Computed values

Cu at the Σ5 (310)[001] symmetric tilt grain boundary in bcc W, substituting on the most open W site, one solute atom per 0.79 nm² by r2SCAN meta-GGA (remark: this method missed its lab check) → energy of the segregated solute minus that of the solute on a substitutional site in bulk W -0.19 eV